{"compound": "NH4CdPO4·H2O", "space_group": "Pnma", "method": "r²SCAN+rVV10", "principal component of the electric field gradient at the nitrogen site [×10²¹ V/m²]": 1.08, "asymmetry parameter of the electric field gradient at N": 0.76, "magnitude of e²qQ/h at the N site [MHz]": 0.532, "highest zero-field quadrupole resonance frequency of the N nuclei [MHz]": 0.500, "principal component of the electric field gradient at the cadmium site [×10²¹ V/m²]": -2.42, "asymmetry parameter of the electric field gradient at Cd": 0.10}